Simulation summary

Crystal & Space group & System & Method & Remark & Result \\
\hline
WC & P-6m2, hexagonal & freestanding 3.06 nm thick membrane with (11-20) surface orientation, made, thickness of 21 atomic planes & r²SCAN & not checked against measurements; magnetic here, unlike the bulk, perhaps spuriously & excess energy over the bulk crystal (0 K) 0.171 eV/atom; excess energy per nominal surface area (0 K) 4.00 J/m² \\
Ce-doped Zn$_2$SnO$_4$ (P$_{4122}$), 25% Ce_Sn, 3.1×10²¹ cm⁻³ & - & neutral dopants in a periodic supercell, undoped r2SCAN lattice parameters, without SOC & TASK on r2SCAN geometries & not checked against measurements & shift of the valence band edge on doping (aligned at the host's cores) 0.000 eV; spectral weight kept by the valence band edge 93 %; share of the valence band edge on Ce 1.0 %; shift of the conduction band edge on doping (aligned at the host's cores) 0.304 eV; spectral weight kept by the conduction band edge 52 %; share of the conduction band edge on Ce 36 % \\
gas-phase ligand exchange Rh(hfac)(CO)2 + Si2H6 → RhH(CO)2 + CF3C(O)CHC(CF3)OSiH2SiH3 & - & hfac: hexafluoroacetylacetonate & ωB97X-D3(BJ) & - & Rh-H distance (new bond in the first product) 1.52 Å; Rh-H Mayer bond order (new bond in the first product) 0.92; Hirshfeld charge on the Rh in the first product 0.08 e; Si-O distance (new bond in the second product) 1.71 Å; Si-O Mayer bond order (new bond in the second product) 0.97; Hirshfeld charge on the Si at the reaction site in the second product 0.30 e \\
α-cristobalite SiO$_2$(101) with 4.9 single silanols per nm² after addition of 0.6 HF per nm² & - & recoil ejection of F from the surface, F atom 1.62 Å below the topmost atom, with 1 F-Si bond to the surface, 8.628 eV recoil along the outward surface normal, 1.63 nm² cell, 0 K, single trajectory & r2SCAN molecular dynamics & - & magnetic moment within the F's atomic spheres (at 63.34 fs) 0.36 μB; magnetic moment within the F's atomic spheres (at 76.84 fs) 0.42 μB; magnetic moment within the F's atomic spheres (at 91.84 fs) 0.52 μB; magnetic moment within the F's atomic spheres (at 106.84 fs) 0.60 μB; magnetic moment within the F's atomic spheres (at 123.34 fs) 0.60 μB \\
reaction HfH(Cp)* → HfH* + (Cp)* on Hf/N-terminated HfN(100) & - & - & RPBE//rev-vdW-DF2 & this method puts whole depositions too far uphill & reaction energy (each species adsorbed separately) 1.51 eV \\
the reaction MoH2Cp2* + H* → MoH2(Cp)* + CpH* on Si-terminated Mo5Si3(110) & - & - & harmonic transition-state theory on RPBE//rev-vdW-DF2 & the path may rise further; only an estimate, as no saddle converged & log10 of the forward rate constant in s⁻¹ (200 °C, per site at unit coverages) 2.8; log10 of the forward rate constant in s⁻¹ (300 °C, per site at unit coverages) 4.8; log10 of the forward rate constant in s⁻¹ (400 °C, per site at unit coverages) 6.2; log10 of the backward rate constant in s⁻¹ (300 °C, per site at unit coverages) -9.3 \\
substitutional B on the Ta site in amorphous TaC & - & averaged over sites & r²SCAN & not checked against measurements; a learned potential made the glass; some hops differ from the host atom's; sites were chosen for an easy hop of the host's atom & binding energy to a neighbouring Ta vacancy (positive if they attract) 0.02 eV; activation energy of the vacancy hop relative to Ta's own (barrier difference less binding) -0.61 eV \\
Si–Cl bond cleavage by F⁻ in SiH(SiH$_3$)$_2$–Cl (a cluster model of halogen-etched silicon) in aqueous solution & - & associative pathway, 3 additional explicit waters, etchant concentration 1 mol/L & ωB97M-V/SMD//B3LYP-D4 & this method missed its lab check; no saddle was found, so a constrained structure stands in for it & Gibbs energy of the second transition state relative to the separated reactants (Si-Cl breaks, 25 °C) -30.8 kJ/mol \\
amorphous In-Ga-Zn-O (In:Ga:Zn = 1:4:1) & - & O atom (bonded to 1 In, 2 Ga and 1 Zn at 1.98 to 2.22 Å), quenched, defect-free, sample ID 4 & LAK on r2SCAN geometries & such values missed their lab check; a learned potential made the glass & quadrupole coupling C_Q of ¹⁷O 3.18 MHz \\
zircon (ZrSiO$_4$) & - & yttrium atom occupying a zirconium lattice site, charge +1, spin 1, about C1 symmetry, nucleus: O with 1 Si at 1.66 Å and 2 Zr at 2.22 to 2.28 Å, 2.45 Å from the atom with the most spin & r2SCAN on HSE06 geometries & - & quadrupole coupling eQVzz/h of ¹⁷O 3.23 MHz; net spin on the atom (in its Voronoi cell) 0.259 electrons \\
C & Fd-3m, cubic & sulfur–oxygen complex (S$_\text{C}$–O$_\text{C}$), charge +2, atom: C with 3 C at 1.51 to 1.54 Å and 1 O at 1.52 Å, 1.5 Å from the defect & r2SCAN ΔSCF & such values missed their lab check; one k-point can split like atoms by about 0.3 eV & core-level C 1s binding-energy shift (relative to the perfect crystal) 3.52 eV; initial-state part of the C 1s shift (relative to the perfect crystal) 3.55 eV; final-state (screening) part of the C 1s shift (relative to the perfect crystal) -0.03 eV \\
Si2H6 adsorbed on Si(100)-(2×1), with one NH2 and one H on each dimer, and every NH2 on the same side of the row & - & coverage 0.85 per nm², reacted: split into SiNH5 (with NH2 from the surface, unbound) and SiH3 (on Si), 1 Si-Si bond opened & RPBE-D3//r2SCAN+rVV10 & not checked against measurements; other products may be lower & reactive adsorption energy from the gas (negative if exothermic) -0.58 eV \\
Ni$_2$Si & Pnma, orthorhombic & (001) cleavage, Co$_2$Si-type, b < a < c, cleaved between atomic layers 0.63 Å apart, both faces Ni-terminated & r²SCAN & - & density of broken bonds 76.8 per nm²; longitudinal elastic stiffness along the plane's normal 372 GPa \\
the gas-phase dissociative ionization e⁻ + ScH(tBu)2 → Sc(tBu)2 + H⁺ + 2 e⁻ & - & - & PBE0-D3(BJ)//ωB97X-D3(BJ) & not checked against measurements & thermochemical threshold energy at 0 K 16.73 eV \\
NiSi$_2$ & Fm-3m, cubic & ruthenium atom occupying a silicon lattice site & optB86b-vdW on r2SCAN geometries & not checked against measurements & solution energy (against bulk Ru and bulk Si) 0.07 eV \\
hydroxylated bixbyite In2O3(111), with 3.4 bridging OH per nm² & - & S atom (in SH; bonded to H, and to 2 In of the surface) of the adsorbed product of the step OH* + H2S → SH* + H2O, coverage 0.56 per nm² & r2SCAN on r2SCAN+rVV10 geometries & the product may have lower forms & Bader charge of S (ground state) -0.47 e; Bader charge of S (with the core hole, counting its charge) -0.31 e; adsorbate's gain of Bader electrons with the core hole (which overstates the charge transfer) 0.39 \\